Computed values

## rutile MgF2 in P42/mnm, (110) surface
r²SCAN+rVV10 results
surface formation energy: 0.9 J/m²

## Sn4Ba3Ge2 in C2/m, no. 12, (2 0 1) slab
DFT (r2SCAN) results
surface formation energy: 0.5 J/m²

## BC3N in P3m1, (0001) surface
DFT (r2SCAN) results
surface formation energy: 0.1 J/m²

## PH4Br in P4/nmm, (100) surface
r²SCAN+rVV10 results
surface formation energy: 0.2 J/m²

## Hf2TeSe in P-6m2, no. 187, (10-11) slab
DFT (r2SCAN) results
surface formation energy: 1.3 J/m²

## HgZn3Se4 in I-42m, (103) surface
r²SCAN+rVV10 results
surface formation energy: 0.6 J/m²

## V3Se4 in P63/m, no. 176, (11-20) slab
DFT (r2SCAN) results
surface formation energy: 0.5 J/m²

## Ti2Sc3Cs3S10 in Cm, no. 8, (0 1 0) slab
r²SCAN+rVV10 results
surface formation energy: 0.6 J/m²